First-principles data

Calculations on polar orthorhombic (Pca21) HfO$_{2}$ with Al on 6.25% of the cation sites and Nb on 6.25% of the cation sites (ε = -2% (biaxial), (001) film, Hf$_{28}$Al$_{2}$Nb$_{2}$O$_{64}$ SQS supercell, uniform P reversal, spacer and polar layers trading places) with LDA (remark: the same calculation in r2SCAN+rVV10 missed its lab check; real films switch at far lower fields) yield an intrinsic coercive field from the path's steepest slope (forward) of 17.1 MV/cm and an intrinsic coercive field from the path's steepest slope (backward) of 16.2 MV/cm.
Calculations on wurtzite-type ZnS with cadmium substituted on 33.3% of the cation sites (no applied stress, one quasirandom Zn$_{32}$Cd$_{16}$S$_{48}$ supercell, single-domain homogeneous reversal by way of the h-BN-type structure) with r²SCAN (remark: the same calculation in r2SCAN+rVV10 missed its lab check; real films switch at far lower fields) yield an intrinsic coercive field from the path's steepest slope (forward) of 30.4 MV/cm and an intrinsic coercive field from the path's steepest slope (backward) of 30.6 MV/cm.
Calculations on magnesium-doped Hf$_{0.75}$Zr$_{0.25}$O$_{2}$ in the polar Pca2_1 phase, Mg on 3.12% of cation sites with compensating V_O on 1.56% of O sites (zero external stress, single Hf$_{23}$Zr$_{8}$MgO$_{63}$ SQS cell, concerted ferroelectric switching by O migration across the cation layers via Pbcm) with r²SCAN (remark: the same calculation in r2SCAN+rVV10 missed its lab check; real films switch at far lower fields) yield an intrinsic coercive field from the path's steepest slope (forward) of 17.1 MV/cm and an intrinsic coercive field from the path's steepest slope (backward) of 17.3 MV/cm.